r²SCAN+rVV10 run on otherwise H-passivated Si(001)-2×1 surface with non-rebonded SB steps, reaction Br* + H* → HBr(g) (recombinative desorption) at two neighbouring atoms of a step's edge (Si-Br and Ge-H), 4.73 nm² slab cell (remark: a state with two lone dangling bonds may have a lower, spin-polarized form; its electronic state is in doubt) finished: zero-point correction to the reaction energy (to the separated products) = -0.08 eV
r²SCAN+rVV10 run on amorphous SiO2 with 4.1 OH groups per square nanometer, reaction O-H* + O-Hf(OH)3* → (O)2Hf(OH)2* + H2O (condensation; following O-H* + HfCl4 → O-HfCl3* + HCl and then O-HfCl3* + H2O → O-HfCl2(OH)* + HCl and then O-HfCl2(OH)* + H2O → O-HfCl(OH)2* + HCl and then O-HfCl(OH)2* + H2O → O-Hf(OH)3* + HCl; the grafted Hf is bonded to one O and one OH of the surface), 1.45 nm² slab cell (remark: may be largely strain; one patch of a glass that a learned potential made) finished: zero-point correction to the reaction energy (to the separated products) = -0.10 eV
r²SCAN+rVV10 run on non-crystalline HfAl2O5, reaction Al-O + HF → Al-F + H-O of one molecule with one Al-O bond, one representative bond, d(Al–O) = 1.82 Å, forming ∠Al–O–Al = 98° and 132°, attacked Al bound to 5 O, leaving O to 3 Al (remark: a learned potential made the glass; other bonds change too; the molecule splits at another bond first; the attacked bond doesn't fully break) finished: zero-point correction to the reaction energy (from the free gas and the empty glass) = 0.14 eV
r²SCAN+rVV10 run on otherwise hydrogen-terminated Si(110) surface, reaction AsH2C(CH3)3(g) → AsHC(CH3)3* + H* (dissociative adsorption) at two top atoms that surface each other across a trough (bare Si and bare Si), 1.25 nm² slab cell finished: zero-point correction to the reaction energy (from the separated reactants to the product) = 0.02 eV